First-principles data

According to HSE06 hybrid DFT, Ba3InO4F [No. 140] has a heat of formation of -2.62 eV/atom.